1. bulk Sc2O3 (space group Ia-3), etch reaction 1/2 Sc2O3(s) + 3 CF3COOH(g) → Sc(CF3COO)3(g) + 1.5 H2O(g): ωB97M-V//r2SCAN+rVV10 (remark: only r2SCAN+rVV10 has a lab check's verdict) overall reaction energy per atom removed 0.83 eV
2. amorphous ZrF4, reaction Zr* + 4 F* + TMEDA(g) → Zr vacancy + ZrF4(TMEDA)(g) (TMEDA = tetramethylethylenediamine) at a top Zr atom (originally bonded to 6 F), 1.39 nm² cell: rev-vdW-DF2//r2SCAN+rVV10 (remark: not checked against measurements; one site of one small amorphous model) overall reaction energy per atom removed 0.63 eV
3. CaF2(111) slab, reaction Ca* + 2 F* + Si(CH3)3(OCH3)(g) → Ca vacancy + CaF(OCH3)(g) + SiF(CH3)3(g) at a top Ca atom (originally bonded to 7 F), 1.52 nm² cell: RPBE//r2SCAN+rVV10 (remark: r2SCAN+rVV10 missed its lab check on which materials etch) overall reaction energy per atom removed 4.82 eV
4. β-PbF2(111), reaction Pb* + 2 F* + NH3(g) → Pb vacancy + PbF2(NH3)(g) at a top Pb atom (originally bonded to 7 F), 1.35 nm² cell: HSE06-D3(BJ)//r2SCAN+rVV10 (remark: not checked against measurements; the vacancy's form may be peculiar to r2SCAN+rVV10) overall reaction energy per atom removed 2.29 eV
5. GaF3(01-12) at its sixfold site, reaction Ga* + 3 F* + 2 HBr(g) → Ga vacancy + GaFBr2(g) + 2 HF(g) at a top Ga atom (originally bonded to 6 F), 2.01 nm² cell: ωB97M-V//r2SCAN+rVV10 (remark: r2SCAN+rVV10 missed its lab check on which materials etch) overall reaction energy per atom removed 3.29 eV
6. LaF3(0001), reaction La* + 3 F* + 2 H2O(g) → La vacancy + LaF(OH)2(g) + 2 HF(g) at a top La atom (originally bonded to 9 F), 1.33 nm² cell: r2SCAN+rVV10 (remark: this method missed its lab check on which materials etch) overall reaction energy per atom removed 7.76 eV
7. crystalline LaCl3 (space group P63/m), etch reaction LaCl3(s) + 2 HCOOH(g) → LaCl(HCOO)2(g) + 2 HCl(g): r2SCAN+rVV10 overall reaction energy per atom removed 3.14 eV
8. ZnF2(110), reaction Zn* + 2 F* + N2H4(g) → Zn vacancy + ZnF2(N2H4)(g) at a top Zn atom (originally bonded to 5 F), 1.65 nm² cell: r2SCAN+rVV10 (remark: not checked against measurements) overall reaction energy per atom removed 2.92 eV
9. chlorinated monoclinic HfO2(-111), with 9.2 Cl per nm², reaction Hf* + 4 Cl* + dmpe(g) → Hf vacancy + HfCl4(dmpe)(g) (dmpe = 1,2-bis(dimethylphosphino)ethane) at a top Hf atom (originally bonded to 4 O and 3 Cl), 1.31 nm² cell: HSE06-D3(BJ)//r2SCAN+rVV10 (remark: not checked against measurements; includes the strain of a crowded layer; may include a rearrangement of the surface) overall reaction energy per atom removed -0.22 eV
10. crystalline CdF2 (space group Fm-3m), etch reaction CdF2(s) + 2 HCl(g) → CdCl2(g) + 2 HF(g): HSE06-D3(BJ)//r2SCAN+rVV10 (remark: only r2SCAN+rVV10 has a lab check's verdict) overall reaction energy per atom removed 1.11 eV
11. CuCl(110) slab, reaction Cu* + Cl* + 2 NH3(g) → Cu vacancy + CuCl(NH3)2(g) at a top Cu atom (originally bonded to 3 Cl), 1.60 nm² cell: ωB97M-V//r2SCAN+rVV10 (remark: not checked against measurements; the whole slab distorted, so it may not be the real surface) overall reaction energy per atom removed 0.69 eV
12. bulk Ni (space group Fm-3m), etch reaction Ni(s) + CO(g) → Ni(CO)(g): RPBE//r2SCAN+rVV10 (remark: not checked against measurements) overall reaction energy per atom removed 1.79 eV
13. bulk CuBr (space group F-43m), etch reaction CuBr(s) + CO(g) → CuBr(CO)(g): HSE06-D3(BJ)//r2SCAN+rVV10 (remark: only r2SCAN+rVV10 has a lab check's verdict) overall reaction energy per atom removed 0.86 eV
14. fluorine-terminated m-HfO2(-111) with a F surface density of 18.3 nm⁻², reaction Hf* + 4 F* + HCOOH(g) → Hf vacancy + HfF3(HCOO)(g) + HF(g) at a top Hf atom (originally bonded to 6 F; already out on the surface, 6.3 Å from its lattice site), in a rebuilt form of the surface, 1.31 nm² cell: rev-vdW-DF2//r2SCAN+rVV10 (remark: r2SCAN+rVV10 missed its lab check on which materials etch; the surface has many rebuilt forms, and lower ones may exist; the surface is metastable, as it has a lower form) overall reaction energy per atom removed 2.27 eV
15. CoF2(110) slab, reaction Co* + 2 F* + Hacac(g) → Co vacancy + CoF(acac)(g) + HF(g) at a top Co atom (originally bonded to 5 F), 1.25 nm² cell: RPBE//r2SCAN+rVV10 (remark: r2SCAN+rVV10 missed its lab check on which materials etch; its electronic state is in doubt) overall reaction energy per atom removed 1.31 eV
16. β-ZrF4(100) with one ZrF4 adunit, reaction Zr* + 4 F* + 2 Si(CH3)3(OCH3)(g) → ZrF2(OCH3)2(g) + 2 SiF(CH3)3(g) at the added Zr atom (originally bonded to 6 F), 1.54 nm² cell: ωB97M-V//r2SCAN+rVV10 (remark: r2SCAN+rVV10 missed its lab check on which materials etch) overall reaction energy per atom removed 1.80 eV
17. (01-12) surface of α-AlF3 at its hexacoordinate site, reaction Al* + 3 F* + 2 NMe3(g) → Al vacancy + AlF3(NMe3)2(g) at a top Al atom (originally bonded to 6 F), 1.92 nm² cell: HSE06-D3(BJ)//r2SCAN+rVV10 (remark: not checked against measurements) overall reaction energy per atom removed 2.37 eV
18. crystalline CuCl2 (space group C2/m), etch reaction CuCl2(s) + 2 PEt3(g) → CuCl2(PEt3)2(g): rev-vdW-DF2//r2SCAN+rVV10 (remark: only r2SCAN+rVV10 has a lab check's verdict) overall reaction energy per atom removed -1.29 eV
19. crystalline MgF2 (space group P42/mnm), etch reaction MgF2(s) + CF3COOH(g) → MgF(CF3COO)(g) + HF(g): rev-vdW-DF2//r2SCAN+rVV10 (remark: only r2SCAN+rVV10 has a lab check's verdict) overall reaction energy per atom removed 3.44 eV
20. W(s) (space group Im-3m), etch reaction W(s) + 5 CO(g) → W(CO)5(g): r2SCAN+rVV10 (remark: not checked against measurements) overall reaction energy per atom removed -2.94 eV
21. MnCl2(10-14) slab, reaction Mn* + 2 Cl* + PEt3(g) → Mn vacancy + MnCl2(PEt3)(g) at a top Mn atom (originally bonded to 5 Cl), 1.58 nm² cell: ωB97M-V//r2SCAN+rVV10 (remark: not checked against measurements) overall reaction energy per atom removed 1.84 eV
22. AgCl(100) slab, reaction Ag* + Cl* + THF(g) → Ag vacancy + AgCl(THF)(g) at a top Ag atom (originally bonded to 4 Cl), 1.81 nm² cell: ωB97M-V//r2SCAN+rVV10 (remark: not checked against measurements; the whole slab distorted, so it may not be the real surface) overall reaction energy per atom removed 2.19 eV
23. sixfold-coordinated site on ScF3(100), reaction Sc* + 3 F* + 2 NH3(g) → Sc vacancy + ScF3(NH3)2(g) at a top Sc atom (originally bonded to 6 F), 1.62 nm² cell: r2SCAN+rVV10 (remark: not checked against measurements; includes a rearrangement of the surface; the vacancy's form may be peculiar to r2SCAN+rVV10) overall reaction energy per atom removed 1.98 eV
24. fluorinated α-Al2O3(0001), θ(F) = 10.2 nm⁻², reaction Al* + 3 F* + 2 Hacnac(g) → Al vacancy + AlF(acnac)2(g) + 2 HF(g) (acnac = 4-iminopent-2-en-2-olate) at a top Al atom (originally bonded to 3 F and 3 O), in a rebuilt form of the surface, 1.37 nm² cell: RPBE//r2SCAN+rVV10 (remark: r2SCAN+rVV10 missed its lab check on which materials etch; the surface has many rebuilt forms, and lower ones may exist) overall reaction energy per atom removed 2.48 eV
25. SnF4(001) slab, reaction Sn* + 4 F* + 3 SiI4(g) → Sn vacancy + SnFI3(g) + 3 SiFI3(g) at a top Sn atom (originally bonded to 6 F), 1.65 nm² cell: rev-vdW-DF2//r2SCAN+rVV10 (remark: r2SCAN+rVV10 missed its lab check on which materials etch) overall reaction energy per atom removed -0.21 eV
26. crystalline FeCl2 (space group C2/m), etch reaction FeCl2(s) + Hhfac(g) → FeCl(hfac)(g) + HCl(g): RPBE//r2SCAN+rVV10 (remark: only r2SCAN+rVV10 has a lab check's verdict) overall reaction energy per atom removed 0.50 eV
27. crystalline MgCl2 (space group R-3m), etch reaction MgCl2(s) + 2 H2O(g) → Mg(OH)2(g) + 2 HCl(g): HSE06-D3(BJ)//r2SCAN+rVV10 (remark: only r2SCAN+rVV10 has a lab check's verdict) overall reaction energy per atom removed 4.64 eV
28. CoCl2(10-14) with one added CoCl2 unit, reaction Co* + 2 Cl* + NH3(g) → CoCl2(NH3)(g) at the added Co atom (originally bonded to 4 Cl), 1.49 nm² cell: rev-vdW-DF2//r2SCAN+rVV10 (remark: not checked against measurements) overall reaction energy per atom removed 0.13 eV
29. YF3(010) slab, reaction Y* + 3 F* + 3 SiBr4(g) → Y vacancy + YBr3(g) + 3 SiFBr3(g) at a top Y atom (originally bonded to 8 F), 1.66 nm² cell: ωB97M-V//r2SCAN+rVV10 (remark: r2SCAN+rVV10 missed its lab check on which materials etch) overall reaction energy per atom removed 5.04 eV
30. amorphous-phase HfOF2, reaction Hf* + 4 F* + 4 HCOOH(g) → Hf vacancy + Hf(HCOO)4(g) + 4 HF(g) at a top Hf atom (originally bonded to 6 F), 1.39 nm² cell: RPBE//r2SCAN+rVV10 (remark: r2SCAN+rVV10 missed its lab check on which materials etch; one site of one small amorphous model) overall reaction energy per atom removed 2.47 eV
31. bare rutile SnO2(110), reaction Sn* + 4 CH3SH(g) → Sn vacancy holding 4 H + Sn(SCH3)4(g) at a top Sn atom (originally bonded to 5 O), 1.29 nm² cell: rev-vdW-DF2//r2SCAN+rVV10 (remark: r2SCAN+rVV10 missed its lab check on which materials etch; sensitive to the slab's thickness) overall reaction energy per atom removed -2.16 eV
32. crystalline PdCl2 (space group Pnnm), etch reaction PdCl2(s) + Hhfac(g) → PdCl(hfac)(g) + HCl(g): rev-vdW-DF2//r2SCAN+rVV10 (remark: only r2SCAN+rVV10 has a lab check's verdict) overall reaction energy per atom removed 2.26 eV